DFT results

Q: What does DFT-PBEsol give for Pr2Zr2O5S2 (space group I4/mmm)?
A: The a-axis lattice constant is 3.963 angstrom, the lattice parameter c is 23.86 angstrom, the ρ_calc is 5.393 g/cc, the mean nearest-neighbour (NN) spacing is 2.270 angstrom, the distance from oxygen to the closest atom in its first coordination shell is 1.956 angstrom and the maximum first-shell bond length around oxygen is 2.065 angstrom.